Calculated properties

r2SCAN+rVV10 gives Pt$_4$Te$_4$SSe$_3$ (No. 8) a mean atomic volume of 22.8 Å3/atom.

GGA-PBEsol gives MgSi$_2$ (No. 166) a mean atomic volume of 19.0 Å3/atom.

LDA gives CdAlBiTe (No. 160) a mean atomic volume of 31.9 Å3/atom.

GGA-PBEsol gives dinickel silicide (No. 59) (on the lattice of Ni2Ge) a resistivity ρ at 300 K of 15.8 uOhm cm. In the lab, unstrained Ni2Si (orthorhombic, Pnma) shows a resistivity of 25 μΩ cm (approximate).

r²SCAN gives Hf$_2$IrRh (No. 225) (on the lattice of Y2IrRh) a density of states within about 0.2 eV of the Fermi energy of 0.870 states/eV per atom, a Fermi velocity averaged over the Fermi surface of 4.525 10⁵ m/s, a directionally averaged bare plasma frequency of 5.289 eV and a direction-averaged ρλ of 9.173 10⁻¹⁶ Ω m².

GGA-PBEsol gives MgAgAlTe$_3$ (No. 8) (remark: doubtful) a static k value of 9.9.

GGA-PBEsol predicts that Lu$_2$YBiO$_6$ (No. 146) has a lowest Γ-point phonon frequency excluding acoustic modes (imaginary reported as negative) of 101.9 1/cm, a direction-averaged optical dielectric constant of 5.019, a directionally averaged long-wavelength refractive index of 2.240 and an optical anisotropy Δn (n$_e$ − n$_o$) of -0.060.

SCAN+rVV10 predicts that Li$_2$TiTeO$_6$ (No. 146) has a mean atomic volume of 10.5 Å3/atom.

SevenNet-0 (machine-learned potential) gives KSrHf2O6 (P4/mmm) (remark: without LO-TO splitting) a maximum zone-center phonon frequency (no LO-TO splitting) of 707 1/cm.

GGA-PBEsol predicts that K$_3$H$_2$Br (No. 164) has a static k value of 7.4.

r²SCAN predicts that Y$_2$Pd$_2$O$_5$ (No. 84) has a ΔE$_f$ of -2.42 eV per atom.

LDA predicts that Al$_2$InGaAsSb$_3$ (No. 38) has a mean atomic volume of 28.0 Å3/atom.